Computed values

AuS (C2/m) was studied in RPA@r2SCAN, where its energy relative to the P21/c structure equals -25.24 meV/atom.
C6 N4 (Pm-3m) was studied in rev-vdW-DF2, where its energy relative to the P21/c structure equals -311.6 meV/atom.
Within r2SCAN+rVV10, Pt1 Se2 (Pa-3) (remark: doubtful: two programs disagree under rev-vdW-DF2) is found to have an energy relative to the P21/c structure of 99.32 meV/atom.
Within r²SCAN, Cs2HfO3 (Cmcm) is found to have an energy relative to the P21/c structure of -101.4 meV/atom.